Crystal	Symmetry	System	Functional	Formation enthalpy [eV]
Fe3Ge	Pm-3n	neutral Fe on the Ge site, 32-atom cell, Ge-rich	SevenNet-l3i5 (machine-learned potential)	0.94
Li2HgBr4	I-42m	neutral Hg-on-Li antisite, 35-atom cell, from the pure elements	r²SCAN	3.62